Q: What does HSE06-D3(BJ)//r2SCAN+rVV10 give for tetrakis(tert-butoxo)hafnium adsorbed on a full inhibitor layer of bis(dimethylamino)dimethylsilane (bound by SiMe2(NMe2)2 + H* → SiC4H12N* + C2H7N; 2.1 per nm²) on OH-terminated amorphous SiO2 (4.1 OH nm⁻²) (supercell area of 1.45 nm²) (remark: not checked against measurements; crowded by its periodic images; one patch of a glass that a learned potential made; the slab has a lower form)?
A: The energy change on adsorption of the intact molecule (negative if bound) is -1.00 eV.